Calculated properties

We ran RPBE on r2SCAN geometries on interstitial Rh in amorphous Ni50Ta50 (relaxed from the largest voids, mean over sites) (remark: not checked against measurements; a learned potential made the glass; other atoms move most in some hops) and found that its transition-state solution energy for the easiest hop, relative to bulk rhodium is 1.04 eV.